First-principles data

We ran r²SCAN+U on BaCoV2O8 (#147) (temperature: 300 K) and found that its intragrain lattice thermal conductivity along a for a grain size of 100 nm is 2.5 W/(m K), its κ_L ∥ b (within one 100 nm grain) is 2.5 W/(m K) and its lattice contribution to the thermal conductivity along c within one grain of size 100 nm is 1.5 W/(m K).
We ran r²SCAN on potassium metastannate (K2SnO3) (#62) (remark: without LO-TO splitting) and found that its highest-frequency Γ mode without LO–TO splitting is 696 cm⁻¹.
When SrZrN2 (#166) is calculated with r²SCAN, the (∂E_g/∂T)_V at 300 K is 0.72 meV/K, the fixed-lattice el-ph contribution to ΔE_g(ZPR) is -76 meV and the vibrational correction to the static bandgap at 300 K without lattice expansion is 112 meV.
We ran r²SCAN+SOC on p-type conduction in HgCdOSe (#29) (remark: The undoped crystal's own electrons and holes change the coefficient by 10 μV/K or more up to 10²⁰ per cm³ at 300 K, up to 10²¹ at 600 K and up to 10²¹ at 900 K, and the second set's often at heavier doping and lower temperature too. Those values, of which some even have their sign reversed, hang on the overlap, and on giving electrons and holes the same relaxation time. r2SCAN can close a real gap. HSE06 gives these bands a gap of 0.16 eV) and found that its Seebeck coefficient α for a doping density of 1e+18/cm³ at 900 K is -58 μV/K, its Seebeck coefficient α for a doping density of 1e+19/cm³ at 900 K is -54 μV/K, its Seebeck coefficient α for a doping density of 1e+20/cm³ at 900 K is 2 μV/K and its Seebeck coefficient α for a doping density of 1e+21/cm³ at 900 K is 146 μV/K.
When NdZnPO (R-3m) is calculated with r²SCAN+SOC, the equilibrium electron-hole pair density of the undoped crystal at 900 K is 2.2e+16 cm⁻³.
We ran r²SCAN+rVV10 on HfGeS3 (#62) and found that its average vibrational frequency of the hafnium atoms is 112 cm⁻¹, its average vibrational frequency of the germanium atoms is 129 cm⁻¹ and its average vibrational frequency of the sulfur atoms is 255 cm⁻¹.
We ran r²SCAN+rVV10 on Sr5As3H (P63/mcm) and found that its phonon cut-off frequency ν_max is 666 cm⁻¹ and its highest long-wavelength LO phonon frequency ω_LO is 663 cm⁻¹.
When the 3d core orbital of germanium in ordered GeSe0.875S0.125 (#2) (reference: germanium, in space group 227) is calculated with r²SCAN, the binding energy with respect to the top of the valence band is 29.81 eV, the binding energy shift ΔE_B is 0.45 eV, the core-level binding energy shift due to initial-state effects is 0.07 eV and the core-level shift due to final-state effects is 0.38 eV.